First-principles data

Formula & Symmetry & Case & Theory & Remark & Result & experiment \\
\hline
In3Se2S & P3m1 & - & LDA & doubtful: the gap is so narrow that the bands may be inverted & hole mass (harmonic mean over directions) 0.101 m_e & - \\
CoRh3Bi4S4 & R3 & - & PET-OMat-S (machine-learned potential) & without LO-TO splitting & highest zone-center phonon frequency 300 cm⁻¹ & - \\
Pt$_{2}$V$_{2}$S$_{6}$TeSe & P1 & non-spin-polarized & HSE06+D3(BJ) & - & volume 18 Å³ per atom & - \\
TlKI$_{2}$ & R-3m & pressure: 2 GPa & WC & - & calculated band gap 2.8 eV & - \\
IrAgCuBr$_{6}$ & R3 & - & optB88-vdW & doubtful: the smearing may have much effect on the result & spin polarisation near the Fermi level -36.26 %; largest spin moment on one atom 0.300 μB & - \\
Cu$_{7}$Ge & Fm-3m & - & AM05 & doubtful & density of states within about 0.2 eV of the Fermi level 0.291 states/eV per atom & - \\
Cd$_{7}$MgSeTe$_{7}$ & Pmm2 & - & PBEsol & - & mean electron effective mass 0.07 electron masses & - \\
Pb$_{3}$CdZr$_{5}$ & P6$_{3}$/mcm & (0001)-plane biaxial strain: +1% & WC & - & density of states within about 0.4 eV of the Fermi level 0.797 states/eV per atom & - \\
RhAgF6 & R-3 & - & WC & - & formation energy -1.4 eV per atom & - \\
SnV$_{7}$ & I4/mmm & - & r²SCAN & - & volume 14 Å³ per atom & - \\
SnO & Pnma & - & rev-vdW-DF2 & - & bulk modulus 18 GPa & SnO (P4/nmm): bulk modulus = 35 GPa \\
Pt$_{5}$Co & C2/m & - & EAM (force field) & - & shear modulus (Hill average) 74.83 GPa; Young's modulus (Hill average) 206.3 GPa; Poisson's ratio (Hill average) 0.378; longitudinal speed of sound in a polycrystal 4.375 km/s; transverse speed of sound in a polycrystal 1.935 km/s; elastic Debye temperature 267.7 K & - \\
TiHf$_{3}$S$_{8}$ & - & 2D slab, biaxial strain ε$_{∥}$ = -1.5% & r²SCAN & - & electron affinity 5.6 eV & - \\
Li3SbS3 & R-3 & +2% biaxial strain in the (0001) plane & r²SCAN & doubtful & lattice constant c 19.67 Å; mean distance to the nearest neighbour 2.489 Å; shortest distance from S to its first shell of neighbours 2.486 Å; longest distance from S to its first shell of neighbours 2.529 Å; strain normal to the (0001) plane -2.000 % & - \\
O'3-NiNaO$_{2}$ & - & - & LDA+U & - & calculated band gap 0.5 eV & - \\
ZnHg$_{4}$Se$_{4}$Te & Imm2 & - & optPBE-vdW & - & formation energy -0.2 eV per atom & - \\
SnCdPb$_{2}$Te$_{4}$ & Cmmm & - & HSE06 & - & calculated band gap 0.0 eV & - \\
mitrofanovite Pt$_{3}$Te$_{4}$ & - & pressure: 2 GPa & r²SCAN & - & change in volume -3.897 % & - \\
Al$_{4}$InP$_{4}$Sb & R3m & (0001)-plane biaxial strain: +1% & PBEsol & doubtful: the gap is so narrow that the bands may be inverted & hole mass (harmonic mean over directions) 0.272 m_e & - \\
AlAu$_{6}$Zr & P4/mmm & - & HSE06 & - & density of states within about 0.2 eV of the Fermi level 0.408 states/eV per atom & - \\
Mg$_{8}$SSe$_{7}$ & P3m1 & (0001)-plane biaxial strain: -4.5% & PBEsol & - & hole mass (harmonic mean over directions) 0.631 m_e; energy relative to the unstrained cell 26.59 meV/atom; mean in-plane stress, positive in tension -3.833 GPa & - \\
weberite CrNiNa$_{2}$F$_{7}$ & - & (001)-plane biaxial strain: -1% & r²SCAN & - & longest distance from Cr to its first shell of neighbours 1.933 Å; strain normal to the (001) plane 0.804 % & - \\
Mn2CuAu3 & Cmmm & - & PBEsol & - & formation energy 0.0 eV per atom & - \\
In$_{2}$MgTe$_{4}$ & I422 & pressure: 4 GPa & PBEsol+D3 & - & volume 28 Å³ per atom & - \\